Crystal & Symmetry & System & Theory & Remark & Result \\
\hline
ZrOsTe & #216 & (331) surface plane & r2SCAN meta-GGA & may be polar & specific surface energy 1.55 J/m^2 \\
MnFe5Al2 & P-4m2 & (210) surface & r2SCAN meta-GGA & - & specific surface energy 1.98 J/m^2 \\
ordered InAs0.25P0.75 & #121 & (101) surface plane & r2SCAN+rVV10 & - & specific surface energy 1.00 J/m^2 \\
Ac16Ga8AsN23 & #3 & (101) surface plane & HSE06, as a correction to r2SCAN+rVV10 & - & HSE06 ionisation potential (IP) for the lowest-energy facet 3.28 eV; depth of the HSE06 conduction band minimum below the vacuum level 1.26 eV \\